First-principles data

amorphous InGaZnO4, O atom (neighbours Ga at 1.91 Å (which has 4 O), Ga at 1.96 Å (5 O), Ga at 1.97 Å (3 O), In at 2.47 Å (6 O); 3.25 Å from the defect) at an O vacancy (charge 0; the missing O was bonded to 1 Ga and 3 Zn; nearest metals Ga at 1.5 Å, Zn at 1.5 Å, Zn at 2.6 Å, Zn at 2.7 Å and Ga at 3.6 Å) by DFT-r2SCAN (remark: not checked against measurements; a learned potential made the glass; with the core hole its sign may differ) → ΔEB(O 1s, initial state) with respect to the pristine-film O average 0.16 eV, initial-state O 1s core-level binding energy shift relative to the same atom in the defect-free structure -0.29 eV